Simulation summary

In_Si near the a-SiO$_2$/a-InGaZnO$_4$ interface, distance to interface 2 = 5.8 Å, in a-SiO$_2$, O coordination number 4
functional: HISS
remark: one site in one model; involves a charge at which the stack's own anions bond to each other; not converged with the cell's size; the same calculation in HSE06 missed its lab check
(+2/+1) charge transition level above the a-InGaZnO$_4$ VBM: 1.92 eV
(+1/-1) charge transition level above the a-InGaZnO$_4$ VBM: 1.96 eV